Task: estimate the r²SCAN+rVV10 result for CdBiSb (space group C2).
Answer: bulk modulus 35 GPa

Task: estimate the r2SCAN meta-GGA result for HgPtO₂ (space group R3̄m).
Answer: width of hyperbolic range 0.00 eV and mean interband ε2 from 800 to 2500 nm 28

Task: estimate the r²SCAN+rVV10 result for C5H7CdCl2N3O3 (space group P-1).
Answer: electrons per atom (filled shells, N 2p) 3.4, band centre from the valence band top (filled shells, N 2p) -5.36 eV, electrons per atom (filled shells, H 1s) 0.5, band centre from the valence band top (filled shells, H 1s) -7.04 eV, electrons per atom (filled shells, Cl 3p) 5.7 and band centre from the valence band top (filled shells, Cl 3p) -1.56 eV

Q: What does r2SCAN meta-GGA give for PuSnO (space group P4/nmm)?
A: The formation energy is -2.10 eV/atom.

Q: What does r2SCAN meta-GGA give for HgTl (space group Pm3̄m)?
A: The formation energy is -0.02 eV/atom.

Q: What does r²SCAN+rVV10 give for Hf₃NbSe₈ (space group R3̄m)?
A: The quadrupole coupling size (Nb) is 27.3 MHz and the highest NQR line (Nb) is 4.54 MHz.

Task: estimate the r²SCAN+rVV10 result for MgIn5Te8 (space group C2).
Answer: plasma frequency 1.62 eV, rms Fermi velocity 3.58 ×10⁵ m/s, resistivity times mean free path 71.1 ×10⁻¹⁶ Ω m², lowest plasma frequency 0.92 eV, highest plasma frequency 1.95 eV and resistivity times mean free path along best axis 50.7 ×10⁻¹⁶ Ω m²

Q: What does r2SCAN meta-GGA give for TaNi₂Pt₅ (space group Pbam)?
A: The mean Bader charge (Ta) is 1.79 e, the mean Bader charge (Ni) is 0.27 e and the mean Bader charge (Pt) is -0.47 e.